| Crystal | Case | Functional | Mean Born effective charge of Hf [e] | Mean Born effective charge of O [e] |
|---|---|---|---|---|
| HfO2 in the polar orthorhombic Pca2_1 phase | (001) thin film under -1% biaxial strain | r2SCAN+rVV10 | 5.21 | -2.60 |